First-principles data

Q: What does r2SCAN give for B$_{12}$P$_6$As$_3$Bi$_2$Sb [Pm, #6]?
A: The formation energy is 0.00 eV per atom.

Task: estimate the vdW-DF result for SrBiS$_2$F [P4/nmm, #129] (remark: doubtful: it includes the strain energy of another functional's geometry).
Answer: formation energy -1.99 eV per atom

Task: estimate the PBEsol result for a 2D sheet of HfZrSe$_3$S.
Answer: formation energy -1.39 eV per atom

Q: What does PBEsol give for ordered Cd$_{0.5}$Hg$_{0.5}$Te [R3m, #160] (remark: doubtful: it includes the strain energy of another functional's geometry)?
A: The formation energy is -0.23 eV per atom.

Task: estimate the PET-OMat-S (machine-learned potential) result for WMo$_2$C$_3$ [Cm, #8].
Answer: formation energy -0.20 eV per atom

Q: What does SevenNet-l3i5 (machine-learned potential) give for AuCuIn [Cmcm, #63]?
A: The formation energy is -0.06 eV per atom.

Q: What does r²SCAN+SOC give for CsRbPdHgI$_6$ [I$\bar{4}$m2, #119] (remark: doubtful: it includes the strain energy of another functional's geometry)?
A: The formation energy is -1.04 eV per atom.

Task: estimate the LDA result for ordered Ga$_{0.8}$Al$_{0.2}$Sb [Imm2, #44] (remark: doubtful: it includes the strain energy of another functional's geometry).
Answer: formation energy -0.15 eV per atom

Q: What does PBEsol give for TaCr4NbC6 [Pmmm]?
A: The formation energy is -0.09 eV per atom.

Task: estimate the rSCAN result for HfTiBN [R3m, #160] (remark: doubtful: it includes the strain energy of another functional's geometry).
Answer: formation energy -1.31 eV per atom

Task: estimate the PBE result for HfZrTi$_2$O$_8$ [P2, #3].
Answer: formation energy -3.27 eV per atom

Q: What does PBEsol give for ordered Hf$_{0.5}$Zr$_{0.5}$O$_2$ [P2$_1$/m, #11]?
A: The formation energy is -3.59 eV per atom.

Q: What does PET-OMAD-S (machine-learned potential) give for KNa5Sb2 [P3m1]?
A: The formation energy is -0.42 eV per atom.

Task: estimate the PBE result for CoNi2Si6 [P-3m1] (remark: doubtful: it includes the strain energy of another functional's geometry).
Answer: formation energy -0.38 eV per atom

Q: What does PBE give for BaCo$_2$As$_2$O$_8$ [R$\bar{3}$, #148]?
A: The formation energy is -1.45 eV per atom.

Task: estimate the PBEsol result for ordered In$_{0.4}$Al$_{0.6}$Sb [R3m, #160].
Answer: formation energy -0.09 eV per atom